Calculated properties

formula; symmetry; system; method; remark; result
OZr3; P6322; -0.5% (0001) biaxial strain; r2SCAN; -; (0001) out-of-plane strain 0.381 %
Al5CuNbRu5; I-4m2; -; SevenNet-l3i5 (machine-learned potential); -; "arithmetic mean of the Voigt and Reuss shear moduli 62.12 GPa; aggregate Young's modulus Y (VRH) 168.1 GPa; second-order elastic constant C11 277.1 GPa; second-order elastic constant C12 137.4 GPa; second-order elastic constant C13 153.6 GPa; second-order elastic constant C33 268.2 GPa"
wurtzite-derived beryllium silicon nitride; -; -0.75% (001) biaxial strain; rSCAN; -; directionally averaged hole effective mass (harmonic mean) 1.110 m_0
MgPb3S4; P4/mmm; -; PBEsol; -; volume per atom 24 Å³ per atom
NiPd2RuSi4; Pm; uniaxially strained by +1% along [010]; HSE06; -; theoretical Eg 0.0 eV
Se5SnZn4; I-4m2; -; TASK; -; directionally averaged hole effective mass (harmonic mean) 1.002 m_0
Hg5S2SeTe2; C2/m; -; r2SCAN; -; DOS within ~0.2 eV of EF 0.380 states/eV per atom
C14H18Br2At2N2; P-1; at p = 3 GPa; N12; -; theoretical smallest valence-to-conduction band gap at the same k-point 2.074 eV
IrNi6; R-3m; -; GAM; doubtful: it includes the strain energy of another functional's geometry; ΔHf 0.1 eV per atom
LuO9Ta3; Pnma; -; HSE12; -; theoretical smallest valence-to-conduction band gap at the same k-point 4.667 eV
SrAu3Sn; P4/nmm; -; SevenNet-0 (machine-learned potential); -; "arithmetic mean of the Voigt and Reuss shear moduli 11.79 GPa; aggregate Young's modulus Y (VRH) 33.23 GPa; second-order elastic constant C11 62.21 GPa; second-order elastic constant C12 53.46 GPa; second-order elastic constant C13 67.56 GPa; second-order elastic constant C33 109.5 GPa"
Al2AsB6P2Sb5; Cm; -; HSE06; -; theoretical Eg 0.0 eV
alpha-H2O4U; -; +1% (100) biaxial strain; r2SCAN; doubtful; conduction-band effective mass 4.28 m_0
Mg2La3Sn; Cmmm; +2.4% uniaxial strain along [010]; PBEsol; -; "DOS within ~0.2 eV of EF 0.959 states/eV per atom; strain-induced change in total energy 1.657 meV atom⁻¹; uniaxial normal stress (compression negative) 0.771 GPa"
HgMg4Se2Te3; R3m; +1.6% uniaxial deformation along [11-20], cell otherwise fixed; AM05; -; conduction-band effective mass 0.13 m_0
Co5Pt6Si; Cmmm; -; HSE06; -; "DOS within ~0.4 eV of EF 0.295 states/eV per atom; spin polarization ratio near the Fermi energy -26.61 %; maximum site-projected spin moment 2.406 μ_B"